Computed values

At the PBEsol on r2SCAN geometries level, vacancy-mediated migration of gallium in TiSi in No. 62 (substituting for Si, with an Si vacancy partner, cell setting b < c < a) (remark: the same calculation in r2SCAN missed its lab check) shows an activation energy of diffusion at a fixed vacancy concentration of 2.91 eV.
According to PBEsol, the band of the symmetric C-H stretch of CH2 bonded to C and Ir (mixed with the antisymmetric C-H stretch of CH3 bonded to C; one mode per cell) at the reacting site before the step ZnEt* → Zn* + Et* (earlier: ZnEt2 dissociates at its bond to Et) on bare iridium (111) substrate (1.0 nm² supercell) has a mean length of the stretching bonds of 1.105 Å.
According to r2SCAN+rVV10 on rev-vdW-DF2 geometries, an ordered monolayer of the sulfonic acid C4H10O3S (R-SO3H → RSO3* + ½ H2, R = butyl) on adsorbate-free Ni(111) surface (remark: this kind of calculation missed its lab check) has a packing density with the lowest energy per molecule (out of 3.21, 3.85 and 4.81) of 3.21 molecules/nm².
At the RPBE on rescaled r2SCAN geometries level, one bromine atom introduced into the amorphous Ta2N structure (in one cell, at the highest saddle of the easiest endless path, with nearby atoms Ta 2.42, Ta 2.43, Ta 2.56, N 2.66, Ta 2.67, N 2.72, N 2.73, Ta 2.76, Ta 2.95 Å away, without zero-point energy) (remark: not checked against measurements; an unconverged hop may be higher; for H in metallic glasses such barriers are mostly above the measured ones; a learned potential made the glass) shows an activation energy of permeation (per atom, from Br2 gas) of 5.18 eV.
According to HSE06, a substitutional nitrogen impurity at the oxygen site in ferroelectric orthorhombic HfO2 (O sublattice position coordinated by 4 Hf atoms, mean separation 2.18 Å, total spin magnetization 0 μB (charge state +7), 1 μB (charge state +6)) (remark: it has rearranged away from the named sites; a lower electronic state was found; one charge is never the lowest (negative U); an unsure charge correction; a lower structure may be missing; such energies were too low in their lab check) has a vertical emission energy if radiative (electron capture at charge +7) of 0.94 eV and a vertical photoionization energy (hole release from charge +7) of 5.15 eV.
According to ωB97X-D3(BJ), the gas-phase TS for protolytic formation of GeH2(NH2)2 from GeH3NH2 and NH3 with release of H2 (S = 0 pathway) has a Ge-H distance (breaking bond) of 2.05 Å, a Ge-H Mayer bond order (breaking bond) of 0.43, a H-N distance (breaking bond) of 1.18 Å, a H-N Mayer bond order (breaking bond) of 0.54, a Ge-N distance (forming bond) of 1.99 Å and a Ge-N Mayer bond order (forming bond) of 0.64.
At the harmonic transition-state theory on RPBE//rev-vdW-DF2 level, the reaction Mo(CH2CHCH2)Cp(CO)2* + O* → Mo(CH2CHCH2)Cp(CO)* + CO2* on Mo(111) (remark: an adsorbate's ring lies on the surface, and has nearly left its metal; the barrier may be far too high, as the path may not begin at the reactant's lowest pose; only an estimate, as no saddle converged) shows a log10 of the backward rate constant in s⁻¹ (300 °C, per site at unit coverages) of -0.5.
At the G0W0@ωB97X-D3(BJ)//ωB97X-D3(BJ) level, gaseous TaCl4(StBu) (name: (tert-butanethiolato)tetrachlorotantalum) (remark: not checked against measurements) shows a binding energy of occupied level 19 (counted from the highest, with levels of like energy grouped) of 22.1 eV, a binding energy of occupied level 20 (counted from the highest, with levels of like energy grouped) of 22.8 eV, a binding energy of occupied level 21 (counted from the highest, with levels of like energy grouped) of 24.6 eV, a binding energy of occupied level 22 (counted from the highest, with levels of like energy grouped) of 25.3 eV and a binding energy of occupied level 23 (counted from the highest, with levels of like energy grouped) of 26.4 eV.